Simulation summary

When SnVS4 [P2/m] (biaxially strained by +1.5% in the (100) plane) is calculated with LDA (remark: not the ground state), the N(E) within ~0.4 eV of EF is 0.568 states/eV per atom and the largest atomic spin magnetic moment is 0.575 Bohr magnetons.

We ran PBEsol on Zr2NbSiO8 [I-4] (remark: doubtful) and found that its N(E) within ~0.4 eV of EF is 0.311 states/eV per atom.

We ran PBE+D3(BJ) on VZrHf2Se8 [P-3m1] (biaxially strained by +1% in the (0001) plane) and found that its N(E) within ~0.4 eV of EF is 0.324 states/eV per atom, its spin polarisation in the vicinity of the Fermi level is 55.81 %, its largest atomic spin magnetic moment is 1.273 Bohr magnetons, its energy difference ΔE with respect to the unstrained lattice is 1.718 meV per atom and its average in-plane stress (tensile positive) is 1.177 GPa.

When simple cubic Sn (initialized in Pm-3m symmetry) is calculated with PBEsol, the N(E) within ~0.4 eV of EF is 0.566 states/eV per atom.

When Ga2CoMn [I4/mmm] (uniaxial strain ε = -0.75% along [001]) is calculated with PBEsol, the N(E) within ~0.4 eV of EF is 0.680 states/eV per atom, the largest atomic spin magnetic moment is 2.530 Bohr magnetons, the energy difference ΔE with respect to the unstrained lattice is 0.217 meV per atom and the uniaxial stress σ (positive in tension) is -0.552 GPa.

We ran optB86b-vdW on VHfN2 [P3m1] and found that its N(E) within ~0.4 eV of EF is 0.574 states/eV per atom.

We ran PBE on La4PdCoO8 [C2/m] and found that its N(E) within ~0.4 eV of EF is 0.305 states/eV per atom and its spin polarisation in the vicinity of the Fermi level is -55.77 %.

We ran PBE on In9NiCoK [P-6m2] (biaxially strained by -2.4% in the (10-10) plane) (remark: doubtful: the k-mesh, or the interpolation on it, may be too coarse) and found that its N(E) within ~0.4 eV of EF is 0.325 states/eV per atom.

We ran PBEsol on ordered Hf0.25Zr0.75N [C2/m] (uniaxial ε_[100] = +2.4%, ε⊥ = 0) and found that its N(E) within ~0.4 eV of EF is 0.325 states/eV per atom, its energy difference ΔE with respect to the unstrained lattice is 9.320 meV per atom and its uniaxial stress σ (positive in tension) is 10.29 GPa.

When Cr2WVN4 [P3m1] is calculated with PW91, the N(E) within ~0.4 eV of EF is 0.566 states/eV per atom.

We ran PBEsol on KCo2In9 [P6/mmm] (-3% biaxial strain in the (10-10) plane) and found that its N(E) within ~0.4 eV of EF is 0.295 states/eV per atom, its energy difference ΔE with respect to the unstrained lattice is 15.75 meV per atom and its average in-plane stress (tensile positive) is -3.698 GPa.

We ran LDA on Nb2CN [P4/nmm] (remark: doubtful) and found that its N(E) within ~0.4 eV of EF is 0.460 states/eV per atom.

When TaFeO2S2 [P2/m] (at the lattice parameters of FeTaO2Se2) is calculated with PBEsol, the N(E) within ~0.4 eV of EF is 0.477 states/eV per atom, the spin polarisation in the vicinity of the Fermi level is -22.77 % and the largest atomic spin magnetic moment is 3.209 Bohr magnetons.

When MnFeNi2 [Pmmm] is calculated with PBEsol, the N(E) within ~0.4 eV of EF is 0.961 states/eV per atom and the largest atomic spin magnetic moment is 2.759 Bohr magnetons.

When WSiC2 [P3m1] is calculated with RPBE, the N(E) within ~0.4 eV of EF is 0.332 states/eV per atom.

When Fe [I4/mmm] is calculated with PBE, the N(E) within ~0.4 eV of EF is 1.266 states/eV per atom and the largest atomic spin magnetic moment is 1.581 Bohr magnetons. When Fe (γ (fcc), Fm-3m) is measured, the ordered moment is 0.7 μB (for Fe, approximate, metastable γ-Fe at low temperature).